Computed values

## rock-salt YAs [Fm-3m], -0.75% uniaxial strain along [001]
CHGNet 0.3.0 (machine-learned potential) results
softest optical mode frequency at q = 0 (negative if unstable): 101.9 cm^-1

## ZrHfSiO6 [P2], at 2 GPa
HSE06@PBE results
theoretical lowest direct band-gap energy E_dir: 6.502 eV

## hcp Pd, shear strain of +2.25% between the [1-100] and [0001] directions
r2SCAN results
theoretical energy band gap: 0.00 eV
experimental value: unstrained Pd (phase not stated): band gap 0 eV (a metal, no gap)

## TaNb5 [P2/m]
RPBE results
theoretical energy band gap: 0.00 eV